| Compound | Symmetry | Method | Computed band gap Eg [eV] |
|---|---|---|---|
| monoclinic UHf2S6 | C2/m, No. 12 | r2SCAN+rVV10 | 0.00 |